First-principles data

WC run on K3 Rb1 Se2 [P-4m2] finished: computed min. direct gap = 2.009 eV
M06-SX run on NaZnSeH [R-3m] finished: computed min. direct gap = 3.666 eV
mBEEF run on InAl4P3As2 [I-4m2] finished: computed min. direct gap = 1.757 eV
HSE06 run on Hf1 O8 Si2 Ti1 [C222] finished: computed min. direct gap = 4.049 eV
HSE06 run on Ag1 As2 In3 Se2 [P-4m2] finished: computed min. direct gap = 0.535 eV
M06 run on Ba2 Cl1 O3 Sc1 [P4/nmm] finished: computed min. direct gap = 5.841 eV
Hartree-Fock run on Ge5 Si3 [Pm], (001)-plane biaxial strain: +3.6%, cell clamped out of plane (remark: doubtful) finished: computed min. direct gap = 5.689 eV
HSE06 run on Cs5 Cu1 O2 Te1 [P4/mmm] finished: computed min. direct gap = 1.934 eV
HSE06 run on Pb3SnS4 [C2/m], +0.75% biaxial strain in the (001) plane finished: computed min. direct gap = 0.642 eV
HSE06 run on Mg1 Se3 Te2 Zn4 [Cm] finished: computed min. direct gap = 2.213 eV
HSE06 run on Ge4 Ni1 Pt3 Zr4 [R3m], cell parameters taken from Ti4Pt3NiGe4 finished: computed min. direct gap = 1.827 eV
HSE06 run on rock-salt ScN [Fm-3m], -3% biaxial strain in the (110) plane finished: computed min. direct gap = 1.686 eV, strain energy = 34.36 meV/atom, mean biaxial stress (tension positive) = -16.97 GPa; vs measured: unstrained ScN (rock-salt, Fm-3m): smallest direct gap 2.1 eV